With r²SCAN, we obtain for GaGe2SbSeTe4 (space group P3m1) (remark: doubtful: it includes the strain energy of another functional's geometry) a ΔH_mix relative to Ge2SbGaTe5 (P3m1) and Ge2SbGaSe5 (P3m1) of 10.23 meV per atom.
Calculations on Ge2SbGaTe2Se3 (space group P3m1) with r²SCAN (remark: doubtful: it includes the strain energy of another functional's geometry) yield a ΔH_mix relative to Ge2SbGaTe5 (P3m1) and Ge2SbGaSe5 (P3m1) of 17.71 meV per atom.